Simulation summary

When a (11-20)-oriented surface of Y₂Ni₂Te (space group #187) (8.0-Å-thick slab) is calculated with HSE03 (remark: doubtful: it includes the strain energy of another functional's geometry), the surface energy is 1.06 J/m².
We ran HSE on a (11-20)-oriented surface of KTlCl₂ (space group #160) (10.8-Å-thick slab) and found that its surface energy is 0.16 J/m².
When a (0 1 0)-oriented surface of Cs₂PbSbH (space group #11) (13.9-Å-thick slab) is calculated with r2SCAN+rVV10, the surface energy is 0.39 J/m².
We ran SevenNet-0 (machine-learned potential) on a (11-20)-oriented surface of Hf₂AlN (space group #166) (7.9-Å-thick slab) and found that its surface energy is 1.71 J/m².